Computed values

r2SCAN gives TlHf₂TiS₆ (space group P-62m, no. 189) (remark: the magnetic order is undecided) a highest magnetic moment on any atom of 0.50 μ_B, a saturation magnetic polarisation Js of 0.00 T, an absolute value of the spin polarization at EF of 0.0 % and an energy of the lowest non-ferromagnetic order relative to the ferromagnetic state of -1.3 meV per magnetic atom.
r2SCAN predicts that NpGa₂Ge (space group P4/mmm, no. 123) has a highest magnetic moment on any atom of 3.39 μ_B, a saturation magnetic polarisation Js of 0.00 T, an absolute value of the spin polarization at EF of 0.0 % and an energy of the lowest non-ferromagnetic order relative to the ferromagnetic state of -98 meV per magnetic atom.
r2SCAN gives Y₂Co₂I (space group R-3m, no. 166) (remark: the magnetic order is undecided) a highest magnetic moment on any atom of 1.68 μ_B, a saturation magnetic polarisation Js of 0.00 T, an absolute value of the spin polarization at EF of 0.0 % and an energy of the lowest non-ferromagnetic order relative to the ferromagnetic state of -2 meV per magnetic atom.
r2SCAN gives ScHfCo₂ (space group Fm-3m, no. 225) a highest magnetic moment on any atom of 1.23 μ_B, a saturation magnetic polarisation Js of 0.21 T, an absolute value of the spin polarization at EF of 62 % and an energy of the lowest non-ferromagnetic order relative to the ferromagnetic state of 73 meV per magnetic atom.